First-principles data

Crystal & Space group & Functional & Remark & Result \\
\hline
tetragonal La$_2$Ni$_3$PtSn$_4$ & P$\bar{4}$m2, No. 115 & r2SCAN meta-GGA & - & volumetric mass density 8.93 g/cm3 \\
orthorhombic Ac$_2$NpO$_6$ & Pnnm, No. 58 & r2SCAN+U & - & 5f orbital population per Np atom (occupied states) 3.6; centre of gravity of the occupied Np 5f states with respect to the top of the valence band -1.20 eV; 2p orbital population per O atom (occupied states) 4.6; centre of gravity of the occupied O 2p states with respect to the top of the valence band -1.79 eV \\
rhombohedral Gd$_2$MgGeO$_6$ & R$\bar{3}$, No. 148 & r2SCAN shifted to the HSE06 gap & - & refractive index n (λ → ∞) 1.94; ε$_∞$ 3.75; optical constant n at 589 nm 1.96; zero-frequency electronic birefringence Δn(0) 0.049; birefringence at a wavelength of 589 nm 0.050; Abbe number (ν$_d$) 60 \\
TlAgInBr5 & C2/c & r2SCAN+rVV10 & - & cell volume per atom 33.3 Å³ per atom \\
cubic Cs$_2$NaAlH$_6$ & Fm$\bar{3}$m, No. 225 & r2SCAN meta-GGA & - & E$_{hull}$ 10 meV/atom; cohesive energy 2.33 eV per atom; volumetric mass density 3.37 g/cm3 \\
YIrAl2 & Cmcm & r2SCAN meta-GGA & metallic, and in good metals electrons carry most of the heat & Pugh's ductility index (B/G) 2.06; longitudinal wave velocity 4.78 km/s; speed of sound (transverse waves) 2.60 km/s; mean sound velocity v$_m$ 2.90 km/s; Debye temperature (Θ$_D$) 323 K; minimum lattice contribution to the thermal conductivity 0.78 W/(m K) \\
rhombohedral Ti$_2$Pt$_3$Zn$_2$ & R$\bar{3}$m, No. 166 & r2SCAN meta-GGA & - & ρλ product along the least favorable axis 28.7 ×10⁻¹⁶ Ω m² \\
monoclinic Ce$_2$InBr$_8$ & C2/m, No. 12 & r2SCAN+U & - & hole effective mass along b 1.3 mₑ; hole effective mass m$_h$* at 5° from the (001) normal 3.0 mₑ; hole eff. mass (5° from a) 7.5 mₑ \\